Computed values

r2SCAN+rVV10 predicts that Sr/Ta co-doped tetragonal HfO2 (P42/nmc) with 3.12% Sr and 6.25% Ta on the cation sites (σ = 0, single SQS configuration, Hf29Ta2SrO64) (remark: the tetragonal cell is distorted, and is tetragonal only on average) has an effective coordination number of Ta of 5.7, a mean bond length of Ta of 1.981 Å, an effective coordination number of Hf of 6.8, a mean bond length of Hf of 2.139 Å, an effective coordination number of Sr of 8.0 and a mean bond length of Sr of 2.430 Å.